Calculated properties

Task: estimate the PBEsol result for SrRuTeO6 (space group P312) (5 GPa).
Answer: magnetic moment per atom 0.22 μB per atom